First-principles data

In₃KSb₂Te₂ in P4̄m2, #115 was studied in PET-MAD-S 1.6 (machine-learned potential) (remark: doubtful: the cell is unstable against strain in DFT), where its Voigt–Reuss–Hill shear modulus equals 12.32 GPa, its Hill-averaged Young's modulus equals 32.42 GPa, its elastic constant C11 equals 54.85 GPa, its elastic constant C12 equals 9.13 GPa, its elastic constant C13 equals 22.15 GPa and its elastic constant C33 equals 48.36 GPa.
V2ReS6 in Cm was studied in rVV10, where its softest optical mode frequency at q = 0 (negative if unstable) equals 157.4 cm^-1.
niobium digermanide in I4/mmm, #139 (-0.75% biaxial strain parallel to (001)) was studied in HSE, where its near-Fermi-level density of states (DOS, window half-width ≈ 0.2 eV) equals 0.246 states/eV per atom, its mean carrier speed at the Fermi energy equals 8.460 10⁵ m/s, its strain-induced change in total energy equals 2.327 meV per atom and its average in-plane stress (σxx + σyy)/2 (tensile > 0) equals -2.773 GPa.
FeBaTeO₆ in P312, #149 was studied in GGA-PBEsol, where its softest optical mode frequency at q = 0 (negative if unstable) equals 92.39 cm^-1.